compound & space group & case & functional & γ$_{surf}$ [J/m²] \\
\hline
cubic Pb$_{2}$Lu$_{2}$O$_{7}$ & Fd$\bar{3}$m & (110)-oriented surface & r²SCAN & 1.30 \\
hexagonal PrPt$_{5}$ & P6/mmm & (21$\bar{3}$0)-oriented surface & r²SCAN & 1.77 \\